Task: estimate the DFT (r2SCAN) result for Al<sub>3</sub>Ru<sub>5</sub> (space group No. 229).
Answer: volume 13.6 Å³/atom

Task: estimate the r²SCAN+U+rVV10 result for TiLa<sub>3</sub>O<sub>6</sub> (space group No. 36).
Answer: volume 16.0 Å³/atom

Task: estimate the r²SCAN+rVV10 result for CdBe4PoTe4 (space group Imm2).
Answer: volume 25.0 Å³/atom

Task: estimate the DFT (r2SCAN) result for W<sub>6</sub>Ti<sub>3</sub>CsSi<sub>18</sub>N<sub>36</sub> (space group No. 187).
Answer: volume 13.4 Å³/atom

Q: What does DFT (r2SCAN) give for Ir<sub>2</sub>Ni<sub>4</sub>Sr<sub>3</sub>As<sub>6</sub> (space group No. 71)?
A: The volume is 19.1 Å³/atom.

Task: estimate the r²SCAN+rVV10 result for RbKBiBO<sub>6</sub>C (space group No. 166).
Answer: volume 14.7 Å³/atom

Task: estimate the DFT (r2SCAN) result for Nb<sub>6</sub>LiN<sub>3</sub>S<sub>6</sub> (space group No. 162).
Answer: volume 16.0 Å³/atom

Q: What does DFT (r2SCAN) give for Li<sub>4</sub>NaK<sub>27</sub>Si<sub>32</sub> (space group No. 146)?
A: The volume is 30.5 Å³/atom.

Q: What does DFT (r2SCAN) give for Sn<sub>11</sub>CdSr<sub>4</sub>O<sub>16</sub> (space group No. 1)?
A: The volume is 18.2 Å³/atom.

Q: What does DFT (r2SCAN) give for TaHfSi (space group No. 62)?
A: The volume is 17.5 Å³/atom.

Task: estimate the DFT (r2SCAN) result for ZnSF<sub>2</sub> (space group No. 146).
Answer: volume 21.0 Å³/atom

Q: What does DFT (r2SCAN) give for HfNbO₄ (space group P-1)?
A: The volume is 11.3 Å³/atom.

Task: estimate the DFT (r2SCAN) result for Pa3ZrN4 (space group Cmmm).
Answer: volume 14.3 Å³/atom

Q: What does DFT (r2SCAN) give for BaZr4N6 (space group C2/c)?
A: The volume is 15.6 Å³/atom.

Q: What does DFT (r2SCAN) give for NiLu (space group No. 221)?
A: The volume is 17.5 Å³/atom.

Q: What does DFT (r2SCAN) give for Hg<sub>2</sub>Sc<sub>3</sub>N<sub>2</sub> (space group No. 166)?
A: The volume is 15.8 Å³/atom.